Simulation summary

At the PBE+D3(BJ) level, a (10-10) slab of AlAs (≈14 Å thick, As → Sb substitution at the outermost As sites) shows an ionization potential (IP) of 4.42 eV. According to r2SCAN, the (111) surface of vacancy-ordered double perovskite Rb2SnCl6 [Fm-3m] (17.5 Å film) has an ionization potential (IP) of 7.21 eV. At the r2SCAN level, the ordered Sn0.25Ge0.75(11-20) surface [R3m] (hydrogen-terminated film, 8.3 Å thick) shows an ionization potential (IP) of 4.57 eV. According to PBEsol, the Cd4S2SeTe(010) surface [Cm] (10.7 Å thick film) has an ionization potential (IP) of 5.62 eV. According to PBEsol+D3(BJ), the LaSO(110) surface [Cmce] (13.4 Å thick film) has an ionization potential (IP) of 3.58 eV. According to PBE+D3(BJ), a two-dimensional structure of P2Se3 [P2_1/c] (1L nanosheet) has an ionization potential (IP) of 5.44 eV. At the PBEsol level, a neutral Mo-on-Se antisite in a sheet of MoSSe (36-atom cell) (remark: doubtful) shows an ionization potential (IP) of 5.29 eV. At the PBE level, a two-dimensional structure of BN [P-6m2] (4-layer slab) (remark: doubtful) shows an ionization potential (IP) of 5.83 eV. At the r2SCAN level, the Ta2O5(010) surface [Pmmn] (13.1 Å thick film) shows an ionization potential (IP) of 5.91 eV. At the rVV10 level, a two-dimensional structure of SnO [Pmn2_1] (4-layer slab) shows an ionization potential (IP) of 5.09 eV. As measured, SnO (P4/nmm) has an ionisation energy of 4.65 eV (film, p-type, measured in air, photoelectron spectroscopy in air). According to PBE, the (010) surface of SnSiO4 [Cmmm] (9.7 Å film) has an ionization potential (IP) of 6.82 eV. At the LDA level, a two-dimensional structure of ordered GeTe0.5Se0.5 [Pmc2_1] (1L nanosheet) shows an ionization potential (IP) of 4.59 eV. According to optB88-vdW, the ordered Mg0.5Cd0.5Te(110) surface [I-42d] (9.1 Å thick film) has an ionization potential (IP) of 5.74 eV. At the PBEsol+D3(BJ) level, the ordered In0.5Ga0.5P(100) surface [Pmn2_1] (4.0 Å thick film) shows an ionization potential (IP) of 5.73 eV. At the PBE0@PBE level, the ordered Mg0.5Zn0.5O(10-10) surface [R-3m] (4.3 Å thick film) shows an ionization potential (IP) of 5.92 eV. At the RPBE level, the (10-10) surface of K2GeF6 [P-3m1] (9.7 Å film) shows an ionization potential (IP) of 6.98 eV.